Calculated properties

Within GGA-PBEsol, Ba8S7O (P-3m1, no. 164) is found to have a ΔH_mix relative to BaO (P63/mmc) and BaS (P63/mmc) of 53.51 meV/atom and a hole effective mass mh* harmonically averaged over directions of 0.453 m_0.
Within r²SCAN, Ba2SO (Pnnm, no. 58) is found to have a ΔH_mix relative to BaO (P63/mmc) and BaS (P63/mmc) of 113.0 meV/atom.